AuAlTe₂ (No. 49) by r2SCAN+rVV10 → hole density of states mass 0.58 m_e, effective density of valence states at 300 K 1.1e+19 per cm³, distance to the next valence band 0.32 eV
Li₂Nb₄O₁₁ (No. 12) by r2SCAN+rVV10 → hole density of states mass 8.3 m_e, effective density of valence states at 300 K 6e+20 per cm³, distance to the next valence band 0.02 eV
Sn₂GeS₄ (No. 14) by r2SCAN+rVV10 → hole density of states mass 2.3 m_e, effective density of valence states at 300 K 8.7e+19 per cm³, distance to the next valence band 0.04 eV
C₅H₅Ag₂Cl₂NS (No. 14) by r2SCAN+rVV10 → hole density of states mass 13 m_e, effective density of valence states at 300 K 1.2e+21 per cm³, distance to the next valence band 0.00 eV
C4H10N4Na2O7 (P-1) by r2SCAN+rVV10 → hole density of states mass 14 m_e, effective density of valence states at 300 K 1.3e+21 per cm³, distance to the next valence band 0.03 eV
BiGaAl₂Se₆ (No. 15) by r2SCAN+rVV10 → hole density of states mass 2.9 m_e, effective density of valence states at 300 K 1.2e+20 per cm³, distance to the next valence band 0.12 eV
ordered ReSe₀.₅S₁.₅ (No. 2) by r2SCAN+rVV10 → hole density of states mass 2.3 m_e, effective density of valence states at 300 K 8.7e+19 per cm³, distance to the next valence band 0.14 eV
PbMgI4 (C2/m) by r2SCAN+rVV10 → hole density of states mass 0.89 m_e, effective density of valence states at 300 K 2.1e+19 per cm³, distance to the next valence band 0.61 eV
Ge2WF8 (P-1) by r2SCAN+U+rVV10 → hole density of states mass 15 m_e, effective density of valence states at 300 K 1.5e+21 per cm³, distance to the next valence band of its spin 0.51 eV
Ca(H₂PO₄)₂·H₂O (No. 2) by r2SCAN+rVV10 → hole density of states mass 10 m_e, effective density of valence states at 300 K 7.9e+20 per cm³, distance to the next valence band 0.00 eV
AgReCl₄ (No. 2) by r2SCAN+rVV10 → hole density of states mass 3.8 m_e, effective density of valence states at 300 K 1.8e+20 per cm³, distance to the next valence band of its spin 0.46 eV
CdMnI4 (C2/m) by r2SCAN+U+rVV10 → hole density of states mass 2.1 m_e, effective density of valence states at 300 K 7.5e+19 per cm³, distance to the next valence band of its spin 0.09 eV
C10H7Cu3I2N2S (C2/m) by r2SCAN+rVV10 → hole density of states mass 4.1 m_e, effective density of valence states at 300 K 2.1e+20 per cm³, distance to the next valence band 0.14 eV
MgAsS₃ (No. 12) by r2SCAN+rVV10 → hole density of states mass 4.5 m_e, effective density of valence states at 300 K 2.4e+20 per cm³, distance to the next valence band 0.02 eV
FeSb₂O₃Br₂ (No. 2) by r2SCAN+U+rVV10 → hole density of states mass 7.7 m_e, effective density of valence states at 300 K 5.3e+20 per cm³, distance to the next valence band of its spin 0.00 eV
C₁₀H₂₀CaN₂O₈S₂ (No. 2) by r2SCAN+rVV10 → hole density of states mass 13 m_e, effective density of valence states at 300 K 1.2e+21 per cm³, distance to the next valence band 0.09 eV